DFT results

## IrCu5 (R32)
optB88-vdW results
remark: doubtful: it includes the strain energy of another functional's geometry
formation energy: 0.08 eV/atom

## rhombohedral In$_{3}$YB$_{4}$O$_{12}$ (R32), 16 GPa
DFT-PBEsol results
calculated smallest direct gap: 4.223 eV

## TiNi2Au (P4/mmm)
mBEEF results
formation energy: -0.35 eV/atom

## DyZnSi (P-6m2)
MACE-MPA-0 (machine-learned potential) results
elastic constant C44: 59.62 GPa
Poisson's ratio (Hill average): 0.215
longitudinal speed of sound in a polycrystal: 4.920 km/s
transverse speed of sound in a polycrystal: 2.966 km/s
elastic Debye temperature: 361.5 K

## rhombohedral Co$_{3}$WSi$_{4}$ (R3)
LDA (VWN) results
calculated band gap: 0.00 eV

## NbNi2Rh3Al2 (P3m1)
DFT-r2SCAN results
density of states within about 0.2 eV of the Fermi level: 0.641 states/eV per atom

## PbSiCSn (Pmm2)
DFT (LDA) results
remark: doubtful: it includes the strain energy of another functional's geometry
formation energy: 0.65 eV/atom

## hexagonal CuNi$_{5}$ (P-6m2), (0001) biaxial strain, ε = +0.75%
PBEsol+DMFT results
largest lasting moment of a d shell in the paramagnet: 0.330 μB
largest instantaneous moment of a d shell: 1.040 μB
mass enhancement of the quasiparticles: 2.286

## Sc3Ru4Zn (R-3m)
DFT-PBEsol results
density of states within about 0.2 eV of the Fermi level: 0.847 states/eV per atom

## tetragonal GaCo$_{2}$Ir$_{2}$Cr$_{2}$Si (P-4m2)
DFT (LDA) results
lowest optical phonon at the zone centre (negative if imaginary): 86.08 cm⁻¹

## monoclinic CoAuNa$_{2}$O$_{4}$ (Pm)
CHGNet 0.3.0 (machine-learned potential) results
volume: 14.6 Å³/atom

## PdZnIn4 (P4/mmm)
DFT-PBEsol results
volume: 22.0 Å³/atom

## Sn3Si4Ge7 (R3m), R3m order with 29% unlike pairs
AM05 results
formation energy: 0.08 eV/atom

## orthorhombic SnCr$_{2}$Nb$_{6}$ (Imm2), (001) biaxial strain, ε = +1.5%
DFT-r2SCAN results
reflectance at 589 nm: 60.01 %
refractive index at 589 nm: 3.563
extinction coefficient at 589 nm: 3.849
refractive index at 193 nm: 1.109
extinction coefficient at 193 nm: 2.809

## NaSc2SbO6 (R3), on the lattice of NaSc2BiO6
HLE17 results
mean electron effective mass: 1.08 m_e

## HfPdCu (I4mm)
DFT-HSE06 results
elastic Debye temperature: 311.1 K